DFT results

rev-vdW-DF2 gives the reaction CH3C(O)O* + O* → CH2C(O)O* + OH* on Ru(0001) (remark: the barrier may be too low, as DFT didn't follow the whole path) a carbon-hydrogen distance in the activated complex (bond being broken) of 2.79 Å, a forming H-O bond distance at the TS of 0.98 Å, a transition-state imaginary-mode wavenumber with immobile slab atoms, sign dropped of 24 cm^-1, a q_Bader(ads) at the TS of -1.40 e and an E_ZPE(TS) − E_ZPE(IS) of -0.09 eV.